compound & case & functional & remark & result \\
\hline
a-In–Ga–Zn–O with cation ratio In:Ga:Zn = 5:1:3 & O atom (bonded to 1 In and 2 Ga; 3.49 Å from the defect) at an O vacancy holding two H (charge +2; as one H on metal and a hydroxyl; the missing O was bonded to 3 In and 1 Ga; nearest metals Ga at 1.8 Å, In at 2.3 Å, In at 2.3 Å, In at 2.3 Å and In at 3.5 Å) & r²SCAN & not checked against measurements; a learned potential made the glass; without the cell's charged background, about 0.2 eV higher per unit of positive charge; with the core hole its sign may differ & initial-state O 1s binding-energy shift (relative to its element's mean in the defect-free film) -0.02 eV; initial-state O 1s binding-energy shift (relative to the same atom without the defect) -0.02 eV \\
clean Si(001)-2×1 whose outermost atomic layer is Ge & reaction SiHCl3(g) → SiHCl2* + Cl* (dissociative adsorption; the two halves go to the two atoms of one dimer) at whichever two nearby dimer atoms give the lowest path (bare Ge and bare Ge), 2.36 nm² slab cell & r2SCAN+rVV10 & - & Si-Ge distance at the transition state (a bond that the reaction forms) 2.70 Å; Cl-Ge distance at the transition state (a bond that the reaction forms) 2.52 Å; Si-Cl distance at the transition state (a bond that the reaction breaks) 2.20 Å; lower bound on the transition state's imaginary frequency 33 cm-1 \\